Calculated properties

Ba₂CuF₆ (barium copper fluoride) (#64), V_F⁰ defect (12-fold site), periodic cell with 36 atoms | r2SCAN0 (remark: doubtful: the k-mesh, or the interpolation on it, may be too coarse) | calculated ε(lowest unoccupied) − ε(highest occupied) 0.597 eV
BC₄CuN₄ (#215), W_Cu defect, 1/4 substitution | HSE06 | calculated ε(lowest unoccupied) − ε(highest occupied) 0.330 eV | total spin moment per cell 1 μ_B | largest single-site spin moment (m_max) 0.262 μ_B